DFT results

[LAK on r2SCAN geometries] amorphous form of Ga2O3, Ga atom (bonded to 4 O at 1.80 to 1.89 Å) (the higher in coupling of 2 such), defect-free, quenched sample 7 (remark: such values missed their lab check; a learned potential made the glass; the sign means little, as η is near 1): ⁷¹Ga NMR quadrupolar coupling parameter C_Q = 19.6 MHz